Compound	Space group	Functional	Remark	Mean clamped-ion dielectric constant	Orientationally averaged refractive index in the long-wavelength limit
trigonal SrNiTeO₆	P312, trigonal	LDA	doubtful	5.447	2.334